* orthorhombic Cs₃₅Au₃₆ (Pmm2): DFT-r2SCAN volume 40.5 Å³ per atom
* monoclinic Mg₃Fe₁₃V₈O₃₂ (C2/m): DFT-r2SCAN volume 10.4 Å³ per atom